rev-vdW-DF2 gives the elementary step *AlH(N(CH₃)₃) → *AlH + *N(CH₃)₃ on the (0001) surface of ruthenium (remark: this method puts whole depositions too far uphill) a reaction energy (each species adsorbed separately) of 0.45 eV. LAK ΔSCF on r2SCAN geometries gives an O atom (neighbours Ga at 1.82 Å (which has 4 O), In at 2.10 Å (5 O), In at 2.25 Å (6 O); 2.72 Å from the defect) at interstitial H (charge -1; as H on metal; nearest metals In at 1.8 Å, In at 1.9 Å, In at 2.6 Å, Zn at 3.2 Å and In at 3.6 Å) in a-InGaZnO₄ obtained at a quenching rate of 270 K ps⁻¹ (remark: not checked against measurements; a learned potential made the glass; usually not the lowest form at this charge; without the cell's charged background, about 0.2 eV higher per unit of positive charge) a core-level O 1s binding-energy shift (relative to its element's mean in the defect-free film) of 0.00 eV. HSE06 + transition-state theory with r2SCAN prefactors gives oxygen vacancy in 3:2:1 amorphous In-Ga-Zn oxide (In:Ga:Zn cation ratio) (model 4 (174 atoms/cell)) (remark: a learned potential made the glass; not checked against measurements; corrected for the glass's own relaxation; a lower path may be missing) an activation energy of the defect's diffusivity (charge +2, 100 to 400 °C) of 1.58 eV and a log10 of the diffusivity's Arrhenius prefactor in cm²/s (charge +2, 100 to 400 °C) of -1.1. r2SCAN predicts that heavily La-doped In₂O₃ (Ia-3) with 3.12% substitution on the In sublattice (9.5×10²⁰ cm⁻³) (periodic array of neutral dopants, site beside 6 O, at the undoped r2SCAN lattice, a competing form, moved to the site beside 6 O, site symmetry -3) (remark: not checked against measurements) has an energy relative to the preferred form with site symmetry 2 of 0.02 eV, a mean nearest-neighbor distance of La of 2.376 Å and a displacement of La from the lattice site of 0.00 Å. r2SCAN predicts that an O vacancy in the interfacial region between Al₂O₃ and the As-terminated In₀.₅Ga₀.₅As(001) substrate (3.6 Å into the amorphous Al2O3 from interface 1, the upper As-terminated (001) face of In0.5Ga0.5As against Al2O3, at a site bonded to 3 Al) (remark: one site in one model; shallow levels aren't counted) has a stable charge across the gap of In0.5Ga0.5As of 0.00 e. r2SCAN predicts that Li solute in AlNi in Pm3̄m (rich limits from the elemental reference phases or the onset of spontaneous vacancy formation, neglecting secondary compound phases) (remark: this method missed its lab check; this route is in doubt) has an equilibrium activation energy of diffusion by Ni vacancies, from its most stable site (Ni-rich) of 5.04 eV, an equilibrium activation energy of diffusion by Al vacancies, from its most stable site (Ni-rich) of 3.12 eV, an equilibrium activation energy of diffusion by Ni vacancies, from its most stable site (Al-rich) of 2.81 eV and an equilibrium activation energy of diffusion by Al vacancies, from its most stable site (Al-rich) of 5.12 eV. non-spin-polarized r2SCAN+rVV10//rev-vdW-DF2 predicts that the reaction WO2I2* → WO2I* + I* on tetragonal WSi2(112) (remark: the same calculation in rev-vdW-DF2 missed its lab check; these minima needn't be the lowest) has a forward barrier from the local minimum just before the transition state of 0.039 eV and a reverse barrier from the local minimum just after the transition state of 0.643 eV. r2SCAN+rVV10 predicts that a freestanding ZrO₂ membrane with (111) faces and 5 cation layers, derived from the polar oIII polymorph (Pca2_1) (polar along c, each face carrying 1 HCl per 46 Å² surface cell) (remark: not checked against measurements; it may have no barrier to the lower form; only metastable) has a mean bond length of Cl bound to 3 cations (at the polarization's positive face) of 2.80 Å, a mean Bader charge of Cl bound to 3 cations (at the polarization's positive face) of -0.74 e, a mean bond length of O bound to 2 cations (at the polarization's positive face) of 2.02 Å, a mean Bader charge of O bound to 2 cations (at the polarization's positive face) of -1.27 e, a mean bond length of O bound to 3 cations (at the polarization's positive face) of 2.14 Å and a mean Bader charge of O bound to 3 cations (at the polarization's positive face) of -1.33 e.